Computed values

According to vdW-DF-cx, the Sb_{Sn} defect in SnSiO4 [No. 65] (1 in 4) (remark: doubtful: it includes the strain energy of another functional's geometry) has a substitutional energy of 2.2 eV. According to PBE, CsCl-type SiCo [Pm-3m] has a calculated band-gap energy of 0.0 eV. At the PBE+D4 level, the (10-11) surface of BaCd2P2 [P-3m1] (10.3 Å film) (remark: doubtful: it includes the strain energy of another functional's geometry) shows a γ_surf of 0.5 J/m². According to PBEsol, I substituting for S in a sheet of In6TeSe3S2 (1 in 6) (remark: doubtful) has a WF of 4.0 eV. At the LDA level, an isolated sheet of Fe2SSe [No. 99] (1 layer) (remark: doubtful) shows a WF of 5.0 eV. At the PBEsol level, HfZrO4 [Cmmm] shows a cell length a of 6.837 Å, a lattice parameter b of 6.849 Å, a length of lattice vector c of 3.226 Å, a density of 7.336 g/cm³, a ⟨dNN⟩ of 2.086 Å and a minimum interatomic distance of 2.082 Å. According to r2SCAN+rVV10, the (110) surface of TaNb3 [Fm-3m] (9.4 Å film) (remark: doubtful: it includes the strain energy of another functional's geometry) has a γ_surf of 2.5 J/m². According to LDA, PtCuSn2 [P-3m1] has a N(E) within ~0.2 eV of EF of 0.351 states/eV per atom and an average vF of 9.342 10⁵ m/s. According to PBE, Zr3TiN2 [No. 38] has a N(E) within ~0.2 eV of EF of 0.522 states/eV per atom. According to rev-vdW-DF2, the V_{S}[0] defect in WHfS2Te2 [No. 187] (24-atom cell) has a N(E) within ~0.4 eV of EF of 0.352 states/eV per atom. According to bond-order (force field), Cd2TeSe [P-4m2] has a volume of 31 Å3/atom. According to PBE, the Ge_{Al} defect in In2Ga3AlAs6 [No. 156] (1 in 4) has a substitutional energy of 1.3 eV.